{"compound": "Hf4NbMoN6", "space_group": "Amm2, No. 38", "method": "PET-OMat-S (machine-learned potential)", "remark": "without LO-TO splitting", "maximum zone-center phonon frequency (no LO-TO splitting) [cm^-1]": 639}
{"compound": "RbAlBiH", "space_group": "R3m, No. 160", "method": "r2SCAN", "formation enthalpy [eV atom⁻¹]": -0.35}
{"compound": "InCoGaF6", "space_group": "C2, No. 5", "method": "HSE06", "ρ [g/cm3]": 3.986, "unit-cell parameter a [Å]": 5.336, "cell length b [Å]": 9.205, "conventional unit cell angle β [°]": 90.10, "average distance from the Co site to its 4 nearest neighbors [Å]": 2.050}
{"compound": "2H-WSSe", "method": "rev-vdW-DF2", "volume per atom [Å3/atom]": 18.9}
{"compound": "CdScBi", "space_group": "P4/nmm", "method": "LDA", "formation enthalpy [eV atom⁻¹]": -0.39}
{"compound": "B2F3I3", "space_group": "P-6, No. 174", "system": "external pressure of 1 GPa", "method": "GW (G0W0@PBEsol)", "calculated bandgap energy [eV]": 4.58}
{"compound": "HfTa4C3N", "space_group": "Cm, No. 8", "system": "uniaxially strained by +1% along [100]", "method": "PBEsol", "remark": "doubtful: two programs disagree under PBEsol", "optical extinction coefficient at a wavelength of 589 nm": 3.664, "optical extinction coefficient at a wavelength of 193 nm": 1.946}
{"compound": "CrTi2HfC2N2", "space_group": "Cm, No. 8", "system": "Cm configuration, 54% heteroatomic pairs", "method": "PBEsol", "volume per atom [Å3/atom]": 9.9}